Calculated properties

When HgPdS$_{2}$ (space group #156) is calculated with vdW-DF-cx, the V/N is 19 Å^3/atom. When ZnMgNa$_{2}$As$_{2}$ (space group #115) is calculated with PET-OMat-S (machine-learned potential), the second-order elastic constant C$_{44}$ is 8.55 GPa, the Poisson's ratio (Voigt–Reuss–Hill average) is 0.320, the polycrystalline longitudinal sound velocity is 4.203 km s⁻¹, the aggregate shear-wave velocity V$_{S}$ is 2.161 km s⁻¹ and the Debye temperature Θ$_{D}$ from the average sound velocity is 255.2 K. When Pt$_{2}$S$_{3}$Te (space group #156) is calculated with HSE06+D3(BJ) (remark: doubtful: it relaxed to a cell whose proportions differ from the given one's by over 8%), the N(E) within ~0.2 eV of E$_{F}$ is 0.090 states/eV per atom. We ran PBEsol on W$_{3}$Ti$_{3}$Si$_{4}$ (space group #38) (remark: without LO-TO splitting) and found that its ω$_{max}$(Γ) is 485 cm-1. When PtSnHfS$_{6}$ (space group #149) is calculated with r2SCAN+rVV10, the theoretical VBM–CBM gap is 1.6 eV. We ran WC on PtSrBa (space group #107) (lattice fixed to that of BaSrCu) and found that its theoretical VBM–CBM gap is 0.0 eV. When Hg$_{3}$CdSe$_{2}$STe (space group #8) is calculated with HSE12+SOC, the electron effective mass m* is 0.04 mₑ. We ran HSE06 on zinc-blende SiGe (biaxial ε$_{∥}$ = +3.6%, (111) plane) and found that its theoretical direct band gap is 1.583 eV, its elastic strain energy is 33.92 meV/atom and its direction-averaged in-plane stress σ$_{ip}$ (positive for tension) is 6.641 GPa. We ran MACE-MPA-0+D3(BJ) (machine-learned potential) on IrLiTe$_{2}$ (space group #194) and found that its formation energy from the elements is -0.4 eV/atom. When AuNbTiSc (space group #99) is calculated with rSCAN (remark: doubtful), the mean magnitude of the group velocity on the Fermi surface is 3.129 10⁵ m/s. When CaIn2Te4 (space group Cccm) is calculated with LAK, the theoretical direct band gap is 1.672 eV. When ScGaAlN3 (space group Imm2) is calculated with LAK, the hole conductivity effective mass (directional harmonic mean) is 0.533 mₑ. We ran HSE06 on HfMg$_{2}$O$_{4}$ (space group #227) (pressure: 4 GPa) and found that its theoretical direct band gap is 6.436 eV. When Pb$_{2}$O$_{3}$ (space group #14) is calculated with r²SCAN (remark: without LO-TO splitting), the ω$_{max}$(Γ) is 565 cm-1. We ran HSE06 on NaIn2GaI4 (space group P2/m) and found that its theoretical direct band gap is 1.920 eV. We ran r²SCAN on W$_{2}$ZrN$_{3}$ (space group #155) (lattice fixed to that of TiW$_{2}$N$_{3}$) and found that its electrical resistivity at 300 K is 28 μΩ·cm. When Al$_{6}$Rh$_{4}$TiTa (space group #139) is calculated with r²SCAN, the mass density is 7.805 g/cm³, the average distance from each atom to its closest neighbor is 2.607 Å, the unit cell dimension a is 4.150 Å, the unit-cell parameter c is 19.82 Å, the mean Ti–neighbor distance (12 nearest neighbors) is 2.866 Å and the mean Ta–neighbor distance (12 nearest neighbors) is 2.866 Å. We ran PBEsol+D3 on SrBaTe$_{2}$ (space group #166) (uniaxial ε_[11-20] = +3%, ε$_{⊥}$ = 0) and found that its elastic strain energy is 6.349 meV/atom and its stress along the uniaxial loading direction (positive for tension) is 1.747 GPa. When Zr2TiCo6Sn3 (space group Immm) is calculated with r2SCAN+rVV10, the N(E) within ~0.4 eV of E$_{F}$ is 0.271 states/eV per atom, the spin polarization near E$_{F}$ is 50.43 % and the largest atomic spin magnetic moment is 1.254 μ_B. We ran BLYP+U on SbAsO$_{4}$ (space group #109) (remark: doubtful) and found that its hole conductivity effective mass (directional harmonic mean) is 0.946 mₑ. When CoPtSi$_{2}$ (space group #4) is calculated with r²SCAN, the formation energy from the elements is -0.3 eV/atom. When AgTiZr (space group #107) (+2% [100] uniaxial strain) is calculated with r²SCAN (remark: without LO-TO splitting), the ω$_{max}$(Γ) is 251 cm-1. When CoFe$_{2}$Ir$_{6}$Zr$_{3}$ (space group #12) is calculated with PET-OMat-S (machine-learned potential), the bulk elastic modulus is 215 GPa. When ThNa$_{2}$Br$_{6}$ (space group #162) is calculated with r2SCAN+D3(BJ), the V/N is 33 Å^3/atom. When Ga7Sb5As2 (space group R3m) (at 4 GPa) is calculated with r²SCAN, the lowest optical-branch frequency at the BZ center (negative for an imaginary mode) is 28.89 cm-1. We ran r2SCAN+rVV10 on Zr$_{3}$S$_{2}$Se$_{3}$Te (space group #156) and found that its N(E) within ~0.2 eV of E$_{F}$ is 0.180 states/eV per atom, its G$_{VRH}$ is 22.11 GPa, its E$_{Hill}$ is 54.13 GPa, its second-order elastic constant C$_{11}$ is 108.4 GPa, its second-order elastic constant C$_{12}$ is 21.82 GPa and its second-order elastic constant C$_{13}$ is 9.86 GPa. When Sc2YGaN4 (space group C2/m) is calculated with PBEsol (remark: without LO-TO splitting), the ω$_{max}$(Γ) is 629 cm-1. We ran MN15-L on L12 Pt$_{3}$V (+2% [111] uniaxial strain) and found that its N(E) within ~0.2 eV of E$_{F}$ is 1.026 states/eV per atom, its spin polarization near E$_{F}$ is 67.43 % and its largest atomic spin magnetic moment is 2.060 μ_B. When unstrained Pt3V (phase not stated) is measured, the ordered moment is 1 μB (for V, 1.7 K, atomically ordered). When TaNiSi (space group F-43m) (+1% biaxial strain in the (001) plane) is calculated with r²SCAN, the lowest optical-branch frequency at the BZ center (negative for an imaginary mode) is 230.1 cm-1. We ran PBEsol on Y$_{2}$NS (space group #160) and found that its N(E) within ~0.2 eV of E$_{F}$ is 0.447 states/eV per atom, its mean magnitude of the group velocity on the Fermi surface is 3.790 10⁵ m/s, its G$_{VRH}$ is 81.86 GPa, its E$_{Hill}$ is 201.8 GPa, its second-order elastic constant C$_{11}$ is 221.5 GPa and its second-order elastic constant C$_{12}$ is 74.61 GPa. We ran PET-OMAD-S (machine-learned potential) on PbSn$_{2}$SiO$_{8}$ (space group #12) and found that its G$_{VRH}$ is 93.59 GPa, its E$_{Hill}$ is 239.7 GPa, its Poisson's ratio (Voigt–Reuss–Hill average) is 0.280, its polycrystalline longitudinal sound velocity is 6.473 km s⁻¹, its aggregate shear-wave velocity V$_{S}$ is 3.576 km s⁻¹ and its Debye temperature Θ$_{D}$ from the average sound velocity is 527.8 K. When SnGeSSe (space group #160) (biaxial ε$_{∥}$ = +3%, (0001) plane) is calculated with HSE06, the theoretical direct band gap is 0.579 eV.